compound; space group; system; method; remark; result
F_O in amorphous In-Ga oxide (In:Ga = 1:5); -; charge state +1, fluoride ion, bond lengths F–Ga 1.82 Å and F–In 2.25 Å; DFT (r2SCAN); a learned potential made the glass; "highest local vibrational mode frequency of the defect (harmonic, frozen host) 514 cm^-1; Bader charge on that F atom -0.77 e"
Mg_6/TiC(100) (clean surface); -; most stable structure located, not reacted with the substrate; DFT (PBEsol); "the same calculation in r2SCAN+rVV10 missed its lab check; a larger cell may hold a lower, longer shape"; "E_b = [n E_adatom/slab − E_cluster/slab − (n − 1) E_slab]/n 0.69 eV; binding energy of one atom to the rest of the adsorbed cluster, relative to an isolated adatom (positive if bound) 1.08 eV; E_form per atom (vs. bulk metal) 0.05 eV; E_b = (E_slab + n E_atom − E_cluster/slab)/n 1.67 eV; energy to split into supported clusters of 4 and 2 atoms 1.03 eV; energy to split into supported clusters of 3 and 3 atoms 1.28 eV"
β-gallium(III) oxide; C2/m, #12; calcium-on-gallium substitution adjacent to a tin-on-gallium substitution (Ca_Ga–Sn_Ga), charge +1, spin 1/2, on the Ga site with 6 O at a mean 2.00 Å and the Ga site with 6 O at a mean 2.00 Å, about C1 symmetry, nucleus: Ga with 6 O at 1.93 to 2.06 Å, 2.06 Å from the atom with the most spin; PBEsol on HSE06 geometries; -; "C_Q(⁶⁹Ga) 9.81 MHz; ∫(ρ↑ − ρ↓) dV over the atom's Voronoi cell -0.004 electrons"
pristine Si0.5Ge0.5(100) with buckled dimers in a p(2×2) arrangement; -; Ru atom (bonded to H and 6 C, and to 2 Si and Ge of the surface) of intact adsorbed Ru(EtCp)2, coverage = 0.82/nm2; PBEsol ΔSCF on r2SCAN+rVV10 geometries; "not checked against measurements; one random arrangement of the alloy; partly dissociated, with a bond stretched by over 18%; less sure for a transition metal in a compound"; core-level Ru 3d5/2 binding-energy shift (relative to Ru bonded to 10 C in gaseous Ru(EtCp)2) -0.24 eV
Al3Ni; Pnma; interstitial N next to a vacancy of Al, vacancy on the 4c Al site; RPBE; "not checked against measurements; a lower pair with a displaced host atom isn't counted; a host atom left its site as it relaxed"; "ΔE_f relative to the most stable N site (Al-rich limit set by E_f = 0 for a native defect) 2.37 eV; ΔE_f relative to the most stable N site (Ni-rich limit set by E_f = 0 for a native defect) 1.05 eV; ΔE_f relative to the most stable N site (midpoint chemical potentials) 1.33 eV"
amorphous InZnO_x (In/Zn = 2/1); -; "O atom (bonded to 4 In; 2.87 Å from the defect) at an O vacancy (charge +2; the missing O was bonded to 3 In; nearest metals In at 2.3 Å, In at 2.7 Å, In at 2.8 Å, Zn at 2.9 Å and Zn at 3.0 Å)"; DFT (r2SCAN); "such values missed their lab check; a learned potential made the glass; includes a lasting rearrangement of the glass"; "C_Q(¹⁷O) -3.86 MHz; EFG asymmetry parameter η 0.33"
beta-silicon nitride; -; carbon-on-silicon substitution adjacent to a vacancy on the nitrogen sublattice (C_Si–V_N), at the N site with 3 Si neighbors (average distance 1.74 Å), spin moment 0 μB in the -1 charge state and 1 μB in the -2 charge state, with the -2 charge state in a metastable structure; HISS + one-dimensional multiphonon theory with HSE06 coupling; such values missed their lab check badly, and real capture can be far faster; direct multiphonon electron capture cross-section at 300 K, charge state -1 9.4e-19 cm²
α-cristobalite SiO2(101) with a single-silanol density of 4.9 nm⁻²; -; "reaction In-O-H* + SiCl4 → In-O-SiCl3* + HCl (next cycle's ligand exchange; following O-H* + InMe3 → O-InMe2* + CH4 and then O-InMe2* + H2O → O-InMe(OH)* + CH4 and then O-InMe(OH)* + H2O → O-In(OH)2* + CH4; the grafted In is bonded to one O and one OH of the surface), calculated in a cell of 1.63 square nanometers"; HSE06-D3(BJ)//r2SCAN+rVV10; the starting surface has a lower form; "calculated thin-slab band gap including surface states before the reaction 6.17 eV; E_HOMO (slab, vs. vacuum, before reaction) -8.52 eV; position of the initial slab's lowest empty electronic state relative to E_vac -2.35 eV"
reaction Ni(CH2CHCH2)(Cp)* → Ni(Cp)* + CH2CHCH2* on Si-terminated NiSi2(111) precovered with 7.8 Cl per nm²; -; 1.15 nm² of surface per periodic cell; rev-vdW-DF2; "this method missed its lab check on clean surfaces' barriers; the surface itself rearranges; the layer rearranges into a higher form than its reference, and a lower one may exist"; "forward barrier E_a,fwd, referenced to the adsorbed reactant 1.81 eV; E_a,app (from the gas-phase reactant) 1.15 eV"
orthorhombic Hf0.5Zr0.5O2(100) on amorphous SiO2; -; "Hf atom (bonded to 7 O at 2.07 to 2.25 Å; 5.8 Å from the defect's centre; 3.7 Å into the orthorhombic Hf0.5Zr0.5O2 from the interface) at interstitial H (charge +1; 3.9 Å into the orthorhombic Hf0.5Zr0.5O2 from the interface) in a stack"; r2SCAN ΔSCF on HSE06 geometries; "atoms' shifts narrowly missed their lab check; one small model of the interface; the alloy is an ordered stand-in; the frozen core made Hf's shifts 21% too large in test molecules"; Hf 4f CLS vs. the same atom with the defect absent 0.12 eV
gaseous TaOBr; -; name: bromooxotantalum; CCSD(T)//ωB97X-D3(BJ); "not checked against measurements; a ground state's spin is unsure; lacks much of the ion's spin-orbit lowering"; adiabatic electron affinity EA_ad 2.02 eV
AlGa7As8; F-43m, #216; silver-on-gallium substitution (Ag_Ga), ordered-alloy host, Wyckoff position 24g, coordinated by 4 As atoms (mean bond length 2.46 Å); DD-RSH-CAM; a further charge may be stable; "max. stable charge state q 0.00 e; lower limit of the stable charge states -2 e"